Calculated properties

r2SCAN meta-GGA predicts that Al substituting for Pb in Sr2CaPbSe4 [P2/m] (1 in 4) has an energy of substitution of 1.4 eV.
HSE06 hybrid DFT gives the Na_Ta defect (13-fold site) in Ta2Se [P4/nmm, tetragonal] (site fraction 1/16) (remark: doubtful: it includes the strain energy of another functional's geometry) an energy of substitution of 0.6 eV.
DFT-LDA gives the Cu_Ag defect in Y5Rh2Ag [Fmmm, orthorhombic] (site fraction 1/4) (remark: doubtful: it includes the strain energy of another functional's geometry) an energy of substitution of 0.7 eV.
HSE06 hybrid DFT gives Bi substituting for Te in Cd2HgSe2Te [Imm2] (1 in 5) (remark: doubtful: it includes the strain energy of another functional's geometry) an energy of substitution of 2.1 eV.
HSE06 hybrid DFT gives the Sc_Al defect (3-fold site) in Ga2Al2N3P [R3m, rhombohedral] (site fraction 1/8) an energy of substitution of -0.9 eV.
PET-OMAD-S (machine-learned potential) gives the C_Si defect in BC8 Si (site fraction 1/64) an energy of substitution of 1.0 eV.
OFR2 predicts that the Pb_Mg defect (next to 3 Mg, 3 Sn and 8 Y) in Mg3Y4Sn [R-3m, rhombohedral] (site fraction 1/12) (remark: doubtful: it includes the strain energy of another functional's geometry) has an energy of substitution of -1.1 eV.
r2SCAN meta-GGA predicts that the H_O defect (site 4 of 5) in pseudowollastonite-type SrSiO3 (site fraction 1/18) has an energy of substitution of 7.4 eV.
r2SCAN meta-GGA gives the Cu_Ni defect (site 2 of 3) in Ni6Sb [P4/mmm, tetragonal] (site fraction 1/24) an energy of substitution of 0.1 eV.
r2SCAN meta-GGA gives the In_Pd defect (next to 6 Pd and 8 Sc) in Sc4RhPd3 [P4/mmm, tetragonal] (site fraction 1/12) an energy of substitution of 1.1 eV.
DFT (PBEsol) predicts that Te substituting for S in Rb2Zn3S4 [Ibam] (1 in 16) has an energy of substitution of 1.0 eV.
PBEsol+D3(BJ) gives the Hg_B defect in c-BN (site fraction 1/27) (remark: doubtful: it includes the strain energy of another functional's geometry) an energy of substitution of 14.4 eV.
r2SCAN meta-GGA predicts that the S_Se defect (3-fold site) in Cs2BaCd2Se4 [C2/m, monoclinic] (site fraction 1/12) has an energy of substitution of 0.0 eV.
PET-OMAD-S (machine-learned potential) gives the Li_Au defect in NbAu2 [P6/mmm, hexagonal] (site fraction 1/18) an energy of substitution of 0.0 eV.
BEEF-vdW predicts that Ca substituting for Ba in BaSi2 [P4332] (1 in 16) (remark: doubtful: it includes the strain energy of another functional's geometry) has an energy of substitution of 0.3 eV.
HSE06 hybrid DFT predicts that the S_Se defect in Cu2CdSiSe4 [I-42m, tetragonal] (site fraction 1/16) (remark: doubtful: it includes the strain energy of another functional's geometry) has an energy of substitution of -0.2 eV.
AM05 gives the Bi_Te defect in Pb2CdSeTe2 [P-3m1, trigonal] (site fraction 1/8) (remark: doubtful: it includes the strain energy of another functional's geometry) an energy of substitution of 1.4 eV.
r2SCAN meta-GGA gives the Mn_Ti defect (site 2 of 2) in Ni3Ti-type TiPd3 (site fraction 1/12) an energy of substitution of 0.4 eV.
r2SCAN meta-GGA predicts that the Ba_Y defect (15-fold site) in Mn5Si3-type Y5Si3 (site fraction 1/20) has an energy of substitution of 1.8 eV.
MACE-MPA-0 (machine-learned potential) gives the Zn_Pt defect in NbMo5Pt2 [P-4m2, tetragonal] (site fraction 1/8) an energy of substitution of 1.1 eV.
DFT (PBEsol) gives Ca substituting for Mg (site 1 of 4) in Mg9In2Al [P4/mmm] (1 in 36) an energy of substitution of -0.1 eV.
HSE06+D3(BJ) gives the In_Ga defect (site 2 of 2) in 3R-GaSe (site fraction 1/14) (remark: doubtful: it includes the strain energy of another functional's geometry) an energy of substitution of 0.3 eV.
DFT (PBEsol) gives the Na_Nb defect in Nb2C [P-3m1, trigonal] (site fraction 1/18) an energy of substitution of 4.1 eV.
vdW-DF2 gives the Ti_Zr defect in Zr2Pd9Cu [P4/mmm, tetragonal] (site fraction 1/4) (remark: doubtful: it includes the strain energy of another functional's geometry) an energy of substitution of 0.9 eV.